First-principles data

At the PBEsol ΔSCF on r²SCAN+rVV10 geometries level, a C atom (bonded to 3 H and C; 0.9 Å above the adsorbate-free surface's top heavy atom) of intact adsorbed iPrOH on dried amorphous SiO2, with strained, exposed Si and 1.4 free OH per nm² (coverage 0.69 per nm²) (remark: its lab check passed, but had no case like this; one small patch, and a learned potential made the glass; the surface is metastable, as it has a lower form; at best metastable, as a reacted form is lower) shows a core-level C 1s binding energy (from the vacuum level of the adsorbate-free surface, calibrated to one measured line) of 291.19 eV.
At the PBEsol ΔSCF on r²SCAN+rVV10 geometries level, a C atom (in C12H33HfN4; bonded to 2 H, N and C; C-N 1.48 Å, C-C 1.52 Å) of reacted Hf(NEtMe)4 (turned into C12H33HfN4 (with H from the slab, on O)) on amorphous Al₂O₃ with 7.2 OH groups/nm² (coverage 0.45 per nm²) (remark: its lab check passed, but had no case like this; one small patch, and a learned potential made the glass; the surface is metastable, as it has a lower form; other products may be lower) shows a core-level C 1s binding energy (from the vacuum level of the adsorbate-free surface, calibrated to one measured line) of 291.20 eV.
At the PBEsol ΔSCF on r²SCAN+rVV10 geometries level, a C atom (in C6H16HfN2; bonded to 3 H and C; C-C 1.52 Å) of the adsorbed product of the step O-H* + O-Hf(NEtMe)3* → (O)2Hf(NEtMe)2* + HNEtMe (earlier: Hf(NEtMe)4 binds at O-H and loses NEtMe as HNEtMe) on surface-hydroxylated m-HfO₂(1̄11) (2.3 OH_t and 2.3 OH_br per nm²) (coverage 0.76 per nm²) (remark: its lab check passed, but had no case like this; the product may have lower forms) shows a core-level C 1s binding energy (from the vacuum level of the adsorbate-free surface, calibrated to one measured line) of 289.92 eV.
At the RPBE ΔSCF on r²SCAN+rVV10 geometries level, a C atom (bonded to F and 2 C, and to Ru of the surface; C-F 1.38 Å, C-C 1.47 to 1.50 Å, C-surface Ru 2.15 Å) of intact adsorbed hexafluorobutadiene on adsorbate-free Ru(0001) (coverage 0.99 per nm²) (remark: its lab check passed, but had no case like this) shows a core-level C 1s binding energy (from the Fermi level, calibrated to one measured line) of 285.51 eV.
According to r²SCAN ΔSCF on r²SCAN+rVV10 geometries, a C atom (bonded to 2 H, C and Al; C-C 1.53 Å, C-Al 1.97 Å) of intact adsorbed AlEt3 on Mo(110) with one threefold-site O atom per two top-layer Mo atoms (2×1 periodicity) (coverage 0.89 per nm²) (remark: its lab check passed, but had no case like this; at best metastable, as a reacted form is lower) has a core-level C 1s binding energy (from the Fermi level, calibrated to one measured line) of 283.17 eV.
According to HSE06 ΔSCF on r²SCAN+rVV10 geometries, a C atom (bonded to 2 C and N) of intact adsorbed aniline on pristine MgO (100) facet (coverage 0.71 per nm²) has a core-level C 1s binding energy (from the vacuum level of the adsorbate-free surface, calibrated to one measured line) of 291.10 eV.
At the r²SCAN ΔSCF on r²SCAN+rVV10 geometries level, a C atom (in C5H3F6O2; bonded to H and 2 C) of reacted hexafluoroacetylacetone (enol) (turned into C5H3F6O2 (with H from the slab, on Si)) on Si(111) surface with each outermost Si atom capped by one H atom (coverage 0.87 per nm²) (remark: its lab check passed, but had no case like this; other products may be lower) shows a core-level C 1s binding energy (from the vacuum level of the adsorbate-free surface, calibrated to one measured line) of 289.42 eV.
At the PBEsol ΔSCF on r²SCAN+rVV10 geometries level, a C atom (in C9H15Pt; bonded to 2 H and C, and to Ir of the surface) of the adsorbed product of the step Pt(MeCp)Me3 → C9H15Pt* + H* (Pt(MeCp)Me3 dissociates at a C-H bond of the ring's methyl) on 0.25 ML O(fcc)/Ir(111)-(2×2) (coverage 0.98 per nm²) (remark: its lab check passed, but had no case like this; the product may have lower forms) shows a core-level C 1s binding energy (from the Fermi level, calibrated to one measured line) of 283.70 eV.
At the PBEsol ΔSCF on r²SCAN+rVV10 geometries level, a C atom (bonded to 2 H, C and Ga; one of 3 alike) of intact adsorbed GaEt3 on amorphous InGaZnO₄ with 6.9 OH groups/nm² (coverage 0.86 per nm²) (remark: its lab check passed, but had no case like this; one small patch, and a learned potential made the glass; the surface is metastable, as it has a lower form) shows a core-level C 1s binding energy (from the vacuum level of the adsorbate-free surface, calibrated to one measured line) of 288.21 eV.
According to PBEsol ΔSCF on r²SCAN+rVV10 geometries, a C atom (bonded to 3 C and Y; one of 3 alike) of gaseous tris(methylcyclopentadienyl)yttrium (Y(MeCp)3) (isolated molecule) (remark: its lab check passed, but lacked some of these elements) has a core-level C 1s binding energy (from the vacuum level, calibrated to one measured line) of 289.87 eV and a core-level C 1s binding-energy shift (relative to C bonded to 4 H in gaseous CH4) of -0.97 eV.
According to PBEsol ΔSCF on r²SCAN+rVV10 geometries, a C atom (bonded to 3 H and C; one of 4 alike) of intact adsorbed SiH2(NEt2)2 on pristine CoSi₂(111) terminated by a complete Si–Co–Si triple layer (coverage 0.91 per nm²) (remark: its lab check passed, but had no case like this; partly dissociated, with a bond stretched by over 18%; at best metastable, as a reacted form is lower) has a core-level C 1s binding energy (from the Fermi level, calibrated to one measured line) of 284.52 eV.